DFT results

formula	symmetry	theory	remark	enthalpy of formation [eV atom⁻¹]
PbLiRbF6	P312	r2SCAN	-	-2.63
Al3NiNb2	R-3m	LDA	doubtful: it includes the strain energy of another functional's geometry	-0.50